Computed values

r2SCAN predicts that an O atom (bonded to 1 In, 1 Ga and 1 Zn; 2.54 Å from the defect) at an O vacancy (charge 0; the missing O was bonded to 1 Ga and 2 Zn; nearest metals Zn at 1.6 Å, Ga at 1.7 Å, Zn at 1.8 Å, Zn at 2.7 Å and Zn at 3.3 Å) in amorphous form of InGaZnO₄ (remark: such values missed their lab check; a learned potential made the glass) has a NQCC C_Q for ¹⁷O of 4.33 MHz and an asymmetry ηQ of the quadrupole coupling tensor of 0.66.